DFT results

PBE gives a neutral Ge interstitial in Ge3Si5 (Amm2) (32-atom cell, Si-rich) (remark: doubtful: it includes the strain energy of another functional's geometry) an energy of formation of 3.9 eV.
PBEsol gives a neutral Li interstitial in rutile VO2 (P42/mnm) (24-atom cell, V-rich) an energy of formation of -1.6 eV.
r2SCAN predicts that yttrium germanide (Y4Ge3) (I-43d, No. 220) has a lattice parameter a of 8.845 angstrom.
HSEsol predicts that the ordered Cd0.5Zn0.5Te (11-20) surface (P3m1, No. 156) (thickness t = 9.0 Å) has a conduction band minimum below the vacuum level of 3.5 eV.
r²SCAN+D3(BJ) gives S substituting for I in BiSeI (Pnma) (1 in 8) a net μ_spin per cell of 0.997 Bohr magnetons and a largest local spin magnetic moment μ_spin of 0.447 Bohr magnetons.
LAK predicts that ordered Hf0.5TiZr1.5N2 (Cm, No. 8) has a density of states within about 0.4 eV of the Fermi energy of 0.484 states/eV per atom.
MACE-MPA-0 (machine-learned potential) gives the (100) surface of lithium aluminum gallium oxide (Li3AlGa2O6) (C2/m, No. 12) (thickness t = 8.4 Å) a surface energy γ of 1.7 J/m².
r2SCAN gives the wurtzite indium(III) antimonide (10-10) surface (thickness t = 12.0 Å) a conduction band minimum below the vacuum level of 3.9 eV. When InSb (phase not stated) is measured, the electron affinity is 4.59 eV (77 K).
PBE predicts that a (001) film of MgZnO2 (about 9 Å thick ({100} on the underlying cubic axes), with Sn for the outermost Zn) has a nearest-neighbor distance averaged over all atoms of 2.115 angstrom, a distance between the outermost atomic planes of 8.594 angstrom and a minimum distance d_min from a substitution site to any atom in the rest of the slab of 2.318 angstrom.
PET-OMat-S (machine-learned potential) predicts that RuFe2Ni (P4/mmm) (remark: without LO-TO splitting) has a highest optical phonon frequency at Γ of 250 cm⁻¹.
MACE-MPA-0 (machine-learned potential) predicts that Hg substituting for Au in PdAu (R-3m) (1 in 16) has a substitutional energy of -0.2 eV.
PET-OMAD-S (machine-learned potential) gives the ordered Hg0.4Zn0.6S0.8Se0.2 (010) surface (Imm2, No. 44) (thickness t = 4.0 Å) a surface energy γ of 0.3 J/m².